## In2O3 [C2/m], (100) surface, 6.4 Å film
PBE0+D3(BJ) results
ionization potential: 7.88 eV
expt.: In2O3 (Ia-3): ionisation energy = 8.15 eV

## orthorhombic Ge1 Si11 [Pmm2], neutral Si vacancy defect (site 3 of 7), simulation box of 24 atoms
HSE06 results
remark: doubtful
net spin magnetization integrated over the cell: 0.500 μB
maximum local spin moment: 0.044 μB

## tetragonal ZrO2
HSE06@PBE results
calculated E_gap: 6.10 eV
expt.: band gap = 5.78 eV (tetragonal, direct)

## monoclinic ordered AlTa0.5Nb0.5O4 [Cm]
PBEsol results
calculated E_gap: 3.08 eV

## InAlSSe [Pm]
PBE+D3(BJ) results
calculated density: 4.162 g/cc
mean distance to the closest neighbouring atom: 2.477 angstrom
lattice parameter a: 6.568 angstrom
lattice parameter b: 3.795 angstrom
c-axis length: 16.19 angstrom
lattice angle β of the conventional cell: 90.06 degrees

## tetragonal I1 La1 S4 Sc2 [P4/mmm], neutral Sc vacancy defect, simulation box of 32 atoms
r2SCAN+D3(BJ)-ATM results
remark: doubtful
net spin magnetization integrated over the cell: 0.000 μB
maximum local spin moment: 0.000 μB

## Hf1 O2, neutral Hf vacancy defect in a sheet, supercell size: 36 atoms, chemical potential limit: Hf-rich
PBE results
formation energy E_f: 16.07 eV

## monoclinic As3 B1 In2 [Cm]
r²SCAN results
calculated E_gap: 0.19 eV

## MgTa2O6 [P42/mnm], (001) surface, 18.4 Å film
PBE0@PBE results
E_vac − E_CBM: 3.74 eV

## tetragonal Cd1 Te3 Zn2 [I-4m2], (100) facet, 4.4 Å thin film
PBEsol results
surface energy σ: 0.26 J/m^2

## L10 MnGa, (110) facet, 9.4 Å thin film
PBE results
DOS within ~0.2 eV of EF: 0.700 states/eV per atom
spin polarisation of the electronic states near the Fermi level: -5.41 %
maximum local spin moment: 3.041 μB

## rhombohedral C3 N1 Ti4 [R-3m], (11-20) facet, 6.1 Å thin film
r²SCAN results
remark: doubtful: it includes the strain energy of another functional's geometry
surface energy σ: 3.58 J/m^2